Computed values

Task: estimate the DFT (r2SCAN) result for Sr2PtO4 (Cmmm).
Answer: cell volume per atom 16.8 Å³ per atom

Task: estimate the HSE06+BSE result for AgLaSr$_2$F$_8$ (I4/mmm) (on the lattice of Ca2LaAgF8) (remark: doubtful).
Answer: binding energy of the lowest zero-momentum exciton 2.027 eV and n$_{BSE}$(589 nm) 1.593

Q: What does WC give for Ti$_2$HfGeO$_8$ (Cmmm) (remark: doubtful: it includes the strain energy of another functional's geometry)?
A: The formation energy is -2.89 eV atom⁻¹.

Task: estimate the LAK result for CaNi2Ge2 (I4/mmm).
Answer: computed energy band gap 0.00 eV

Q: What does DFT-PBEsol give for CuAgPS$_4$ (I$\bar{4}$) (-3% biaxial strain in the (001) plane)?
A: The minimum optical phonon frequency ω$_{min}$ at the Γ point (imaginary modes negative) is 56.68 cm-1.

Q: What does PET-OMAD-S (machine-learned potential) give for Cd2HgSeTe2 (C2)?
A: The formation energy is -0.28 eV atom⁻¹.

Task: estimate the hybrid DFT (HSE06) result for CaSnSSe (Pmm2).
Answer: cell volume per atom 25.8 Å³ per atom

Q: What does HSE06+D3 give for YHBr$_2$ (P6$_3$/mmc) (+2.4% biaxial strain in the (0001) plane)?
A: The cell volume per atom is 23.4 Å³ per atom.

Task: estimate the hybrid DFT (HSE06) result for ZrHfPbCaO$_6$ (Cm) (remark: doubtful: the cell and its end members may not have kept one structure).
Answer: ΔH$_{mix}$ relative to CaPbHf$_2$O$_6$ (Imm2) and CaPbZr$_2$O$_6$ (Imm2) 0.034 meV atom⁻¹

Task: estimate the PET-MAD-S 1.6 (machine-learned potential) result for CuNa$_5$SbAs (R3m).
Answer: minimum optical phonon frequency ω$_{min}$ at the Γ point (imaginary modes negative) 48.50 cm-1

Q: What does DFT (LDA) give for indium arsenate (InAsO$_4$) (I4$_1$/a)?
A: The minimum optical phonon frequency ω$_{min}$ at the Γ point (imaginary modes negative) is 119.1 cm-1.

Q: What does DFT-PBEsol give for SnZn$_2$GeAs$_4$ (I$\bar{4}$) (remark: without LO-TO splitting)?
A: The highest-frequency Γ mode without LO–TO splitting is 255 cm-1.